orthorhombic Hf$_3$Nb$_3$Pd$_2$ (space group Immm) was studied in PBEsol, where its ΔE$_f$ equals -0.22 eV/atom.
Within PBEsol, orthorhombic Cs$_2$Mg$_3$SiAs$_4$ (space group C222) is found to have a ΔE$_f$ of -0.57 eV/atom.
SrGe2Br6 (space group C2/m) was studied in LDA (remark: doubtful: it includes the strain energy of another functional's geometry), where its ΔE$_f$ equals -1.35 eV/atom.
trigonal MgAg$_2$Te$_2$ (space group P-3m1) was studied in LDA, where its ΔE$_f$ equals -0.31 eV/atom.
Within PBEsol, monoclinic RaSe$_2$ (space group C2/c) is found to have a ΔE$_f$ of -1.31 eV/atom.
monoclinic K$_2$I$_3$Br (space group C2/m) was studied in PET-OMAD-S (machine-learned potential), where its ΔE$_f$ equals -1.10 eV/atom.
Within r2SCAN, Li2AlBSe4 (space group I-4) is found to have a ΔE$_f$ of -0.94 eV/atom.
Sr2Sc2O5 (space group C2/m) was studied in optB88-vdW (remark: doubtful: it includes the strain energy of another functional's geometry), where its ΔE$_f$ equals -3.49 eV/atom.
Within HSE06, tetragonal SrRhZnAl$_2$ (space group I4mm) is found to have a ΔE$_f$ of -0.53 eV/atom.
AlAsGeSe (space group P3m1) was studied in PBEsol+D3(BJ), where its ΔE$_f$ equals -0.30 eV/atom.
Within PBEsol, monoclinic Ba$_3$Mg$_3$Pd$_3$ZnCd$_2$ (space group Cm) is found to have a ΔE$_f$ of -0.41 eV/atom.
Within MS1, orthorhombic Mo$_2$TiSi$_3$ (space group Amm2) is found to have a ΔE$_f$ of -0.28 eV/atom.
Within LDA+SOC, orthorhombic Ga$_2$Al$_2$N$_3$As (space group Pmm2) (remark: doubtful: it includes the strain energy of another functional's geometry) is found to have a ΔE$_f$ of -0.78 eV/atom.
TaNbAl (space group I4mm) was studied in rVV10, where its ΔE$_f$ equals -0.14 eV/atom.
cubic Na$_3$NbSe$_4$ (space group I-43m) was studied in r2SCAN, where its ΔE$_f$ equals -1.16 eV/atom.
trigonal AlB$_7$P$_8$ (space group P3m1) was studied in SCAN (remark: doubtful: it includes the strain energy of another functional's geometry), where its ΔE$_f$ equals -0.37 eV/atom.
tetragonal Ta$_2$CoRu$_5$ (space group I4/mmm) was studied in SevenNet-0 (machine-learned potential), where its ΔE$_f$ equals -0.18 eV/atom.
Within vdW-DF3-opt2, monoclinic CsKH$_2$S$_2$ (space group Pm) (remark: doubtful: it includes the strain energy of another functional's geometry) is found to have a ΔE$_f$ of -0.85 eV/atom.
Within r2SCAN+SOC, orthorhombic ZrTa$_3$Ge$_2$ (space group Fmm2) is found to have a ΔE$_f$ of -0.44 eV/atom.
Within TM, orthorhombic ZrMo$_3$CN$_3$ (space group Amm2) is found to have a ΔE$_f$ of -0.54 eV/atom.
Within PBEsol, cubic ScPtBi (space group F-43m) is found to have a ΔE$_f$ of -0.96 eV/atom.
CaSn2Te3 (space group P-3m1) was studied in HSE06 (remark: doubtful: it includes the strain energy of another functional's geometry), where its ΔE$_f$ equals -0.76 eV/atom.
monoclinic Re$_2$S$_3$Se (space group Pm) was studied in r2SCAN+D3(BJ), where its ΔE$_f$ equals -0.46 eV/atom.
Within vdW-DF-cx, tetragonal Cu$_2$NiGeS$_4$ (space group I-4) (remark: doubtful: it includes the strain energy of another functional's geometry) is found to have a ΔE$_f$ of -0.40 eV/atom.
Within rVV10, CdPSeTe2 (space group C2/m) is found to have a ΔE$_f$ of -0.12 eV/atom.
rhombohedral NiZrO$_3$ (space group R-3) was studied in r2SCAN, where its ΔE$_f$ equals -2.58 eV/atom.
SrCaSi4 (space group I-4m2) was studied in PBEsol, where its ΔE$_f$ equals -0.42 eV/atom.
Within vdW-DF3-opt1, monoclinic MgCuSe$_2$ (space group Cm) (remark: doubtful: it includes the strain energy of another functional's geometry) is found to have a ΔE$_f$ of -0.60 eV/atom.
Within r2SCAN, orthorhombic Pt$_3$In$_4$ (space group Cmmm) is found to have a ΔE$_f$ of -0.52 eV/atom.
tetragonal Tl$_2$BiOF$_5$ (space group I4mm) was studied in HSE06, where its ΔE$_f$ equals -1.67 eV/atom.
orthorhombic Si$_2$GeSn (space group Pmm2) was studied in PBEsol, where its ΔE$_f$ equals 0.10 eV/atom.
TaRuIrCu (space group Pmmm) was studied in BLYP (remark: doubtful: it includes the strain energy of another functional's geometry), where its ΔE$_f$ equals -0.27 eV/atom.